Simulation summary

Q: What does PET-OMat-S (machine-learned potential) give for Zn2STe (P3m1) (remark: without LO-TO splitting)?
A: The top optical phonon is 274 cm⁻¹.

Q: What does SevenNet-l3i5 (machine-learned potential) give for Ru2LaLiO6 (No. 123)?
A: The volume is 12.3 Å³ per atom.